{"compound": "wurtzite AlP", "space_group": "P63mc", "method": "HSE06@PBE", "calculated minimum direct band gap [eV]": 3.284, "observed": "AlP (phase not stated): smallest direct gap 3.62 eV (77 K)"}
{"compound": "ordered NaCl₀.₅Br₀.₅", "space_group": "R3̄m, No. 166", "system": "cell parameters taken from Ag₂ClBr", "method": "r2SCAN+SOC", "calculated minimum direct band gap [eV]": 5.548}
{"compound": "SnSb2Te4", "system": "sheet", "method": "DFT (PBEsol)", "calculated minimum direct band gap [eV]": 0.788}
{"compound": "Ba2YPaO6", "space_group": "Fm-3m", "system": "at 2.5 GPa", "method": "DFT-LDA", "calculated minimum direct band gap [eV]": 3.626}
{"compound": "CuAu-I ordered GaInAs2", "space_group": "P-4m2", "method": "PBE0", "calculated minimum direct band gap [eV]": 1.350, "observed": "Ga0.5In0.5As (alloy, F-43m): band gap 0.75 eV"}
{"compound": "Ge₃SO₆", "space_group": "Cmcm, No. 63", "system": "at 1 GPa", "method": "r2SCAN+rVV10", "calculated minimum direct band gap [eV]": 3.109}
{"compound": "HfSSe", "space_group": "R3m", "method": "HSE06@PBE", "calculated minimum direct band gap [eV]": 1.154}
{"compound": "In₂GeSiO₇", "space_group": "Cm, No. 8", "system": "(001) biaxial strain, ε∥ = +2.4%, ε⊥ = 0", "method": "HSE06@PBE", "calculated minimum direct band gap [eV]": 3.806}